Computed values

tetragonal MgZnSSe in #115, biaxial ε_∥ = +1%, (001) plane by r2SCAN+D4 (remark: without LO-TO splitting) -> highest-frequency Γ mode without LO–TO splitting 382 cm^-1
hexagonal MgPbSSe in #187 by DFT (LDA) (remark: without LO-TO splitting) -> highest-frequency Γ mode without LO–TO splitting 351 cm^-1
trigonal Ba3FeNb2O9 in #164 by DFT-r2SCAN (remark: without LO-TO splitting) -> highest-frequency Γ mode without LO–TO splitting 739 cm^-1
tetragonal ZrRh2Li in #123 by PET-OMat-S (machine-learned potential) (remark: without LO-TO splitting) -> highest-frequency Γ mode without LO–TO splitting 431 cm^-1
tetragonal TiZn2Sb in #123 by PET-OMAD-S (machine-learned potential) (remark: without LO-TO splitting) -> highest-frequency Γ mode without LO–TO splitting 237 cm^-1
full-Heusler VRu2Si, under 2.5 GPa pressure by DFT-HSE06 (remark: not the ground state; without LO-TO splitting) -> highest-frequency Γ mode without LO–TO splitting 303 cm^-1
trigonal CaScCu2Pb2 in #164 by DFT (LDA) (remark: without LO-TO splitting) -> highest-frequency Γ mode without LO–TO splitting 224 cm^-1
Sr2PtSe in R-3m by DFT-r2SCAN (remark: without LO-TO splitting) -> highest-frequency Γ mode without LO–TO splitting 165 cm^-1
tetragonal Pb3Si5 in #121 by SevenNet-0 (machine-learned potential) (remark: without LO-TO splitting) -> highest-frequency Γ mode without LO–TO splitting 381 cm^-1
ZrPt2Se6 in P-3m1 by HSE06+D3(BJ) (remark: without LO-TO splitting) -> highest-frequency Γ mode without LO–TO splitting 282 cm^-1
BaSnN2 in P4/nmm, on the lattice of BaTiN2 by DFT-PBEsol (remark: without LO-TO splitting) -> highest-frequency Γ mode without LO–TO splitting 708 cm^-1
3R-NbSe2 in #160, biaxial ε_∥ = -0.5%, (0001) plane by r2SCAN+D3(BJ) (remark: without LO-TO splitting) -> highest-frequency Γ mode without LO–TO splitting 287 cm^-1
CdTl4P4S in R3m by PET-OMAD-S (machine-learned potential) (remark: without LO-TO splitting) -> highest-frequency Γ mode without LO–TO splitting 318 cm^-1
rhombohedral BaCu2Al in #166, under uniaxial strain of +2.25% in the [0001] direction, other dimensions fixed by DFT-HSE06 (remark: without LO-TO splitting) -> highest-frequency Γ mode without LO–TO splitting 293 cm^-1
rhombohedral InGaZnO4 in #160, ε_[1-100] = -1.5%, uniaxial by DFT-PBEsol (remark: without LO-TO splitting) -> highest-frequency Γ mode without LO–TO splitting 626 cm^-1
orthorhombic ZrSc2Pt3Pd3In3 in #44, biaxial ε_∥ = -1%, (100) plane by DFT-r2SCAN (remark: without LO-TO splitting) -> highest-frequency Γ mode without LO–TO splitting 230 cm^-1
hexagonal HgP2 in #194, under 8 GPa pressure by vdW-DF (remark: doubtful: it relaxed to a cell whose proportions differ from the given one's by over 8%; without LO-TO splitting) -> highest-frequency Γ mode without LO–TO splitting 460 cm^-1
rhombohedral HgZn4STe4 in #160 by DFT-PBEsol (remark: without LO-TO splitting) -> highest-frequency Γ mode without LO–TO splitting 301 cm^-1
sphalerite-type CdSe, ε_[110] = -1.5%, uniaxial by DFT-HSE06 (remark: without LO-TO splitting) -> highest-frequency Γ mode without LO–TO splitting 165 cm^-1; vs measured: unstrained CdSe (zincblende, F-43m): zone-centre TO phonon = 169 cm⁻¹ (300 K)
orthorhombic NbGe2 in #70 by DFT-HSE06 (remark: without LO-TO splitting) -> highest-frequency Γ mode without LO–TO splitting 292 cm^-1
ZrSn2S4Se2 in P3m1, at 4 GPa by HSE06+D3(BJ) (remark: without LO-TO splitting) -> highest-frequency Γ mode without LO–TO splitting 381 cm^-1
CsVN2 in Fd-3m by DFT-HSE06 (remark: without LO-TO splitting) -> highest-frequency Γ mode without LO–TO splitting 1072 cm^-1
Au3Cu5 in Cmmm by DFT-r2SCAN (remark: without LO-TO splitting) -> highest-frequency Γ mode without LO–TO splitting 205 cm^-1
orthorhombic InGa3Sb4 in #38 by PET-OMAD-S+D3(BJ) (machine-learned potential) (remark: without LO-TO splitting) -> highest-frequency Γ mode without LO–TO splitting 218 cm^-1